Calculated properties

[HSE06//r2SCAN+rVV10] Si(111), with one H on each top Si atom, after adsorbing 5.2 H per nm², reaction H(g) → H(surface), 1.15 nm² cell (remark: r2SCAN+rVV10 missed its lab check on metals; a rebuilt layer, which a real surface needn't reach): avg. reaction energy, zero to current coverage = -2.16 eV
[HSE06//r2SCAN+rVV10] initially bare anatase TiO2(101), after adsorbing 2.6 HF per nm², reaction HF(g) → HF(surface, split or whole), 1.16 nm² cell (remark: not checked against measurements): avg. reaction energy, zero to current coverage = -1.14 eV, average reaction energy from 1.7 per nm² to this coverage = -1.15 eV
[RPBE//r2SCAN+rVV10] Br-covered Au(100) at a coverage of 11.9 Br atoms/nm², starting from the clean surface, reaction HBr(g) → Br(surface) + 1/2 H2(g), 1.34 nm² supercell (remark: r2SCAN+rVV10 missed its lab check; a rebuilt layer, which a real surface needn't reach): avg. reaction energy, zero to current coverage = 0.10 eV
[HSE06//r2SCAN+rVV10] hydroxylated m-HfO2(001) (7.6 bridging OH/nm²) after adsorption of 7.6 HF/nm², reaction HF(g) → HF(surface, split or whole), 1.05 nm² supercell (remark: not checked against measurements; a rebuilt layer, which a real surface needn't reach): avg. reaction energy, zero to current coverage = -1.18 eV, average reaction energy from 5.7 per nm² to this coverage = -0.90 eV
[rev-vdW-DF2//r2SCAN+rVV10] β-Si3N4(0001) with 6.0 F and 6.0 NH per nm², after replacing 2.7 N per nm² by 3 F each, reaction N(surface) + 3 HF(g) → 3 F(surface) + NH3(g), 1.50 nm² cell (remark: not checked against measurements; a rebuilt layer, which a real surface needn't reach; this coverage is unstable against its neighbours, or a lower structure was missed): avg. reaction energy, zero to current coverage = -2.04 eV, average reaction energy from 2.0 per nm² to this coverage = -1.26 eV
[rev-vdW-DF2//r2SCAN+rVV10] S-covered Cu(111) at a coverage of 13.7 S atoms/nm², starting from the clean surface, reaction H2S(g) → S(surface) + H2(g), 0.66 nm² supercell (remark: r2SCAN+rVV10 missed its lab check; a rebuilt layer, which a real surface needn't reach): avg. reaction energy, zero to current coverage = -0.72 eV
[r2SCAN+rVV10] F adsorbed on clean Ge(100)-p(2×2) with tilted dimers, 9.4 atoms/nm², reaction F(g) → F(surface), 1.28 nm² supercell (remark: this method missed its lab check on metals; a rebuilt layer, which a real surface needn't reach): avg. reaction energy, zero to current coverage = -4.52 eV
[r2SCAN+rVV10] initially bare Al(111), after adsorbing 7.3 S per nm², reaction 1/2 S2(g) → S(surface), 0.83 nm² cell (remark: this method missed its lab check; a rebuilt layer, which a real surface needn't reach): avg. reaction energy, zero to current coverage = -2.58 eV, average reaction energy from 4.8 per nm² to this coverage = -2.46 eV